Calculated properties

Task: estimate the r2SCAN result for phosphorus on the Sc sublattice at the Σ5 (310)[001] symmetric tilt grain boundary in L1₂-ordered Al3Sc (solute coverage of 1.89 nm⁻²).
Answer: nearest-neighbor P-Al distance (shortest) 2.37 Å, nearest-neighbor P-Sc distance (shortest) 2.62 Å and dilation normal to the GB plane relative to the clean GB 0.06 Å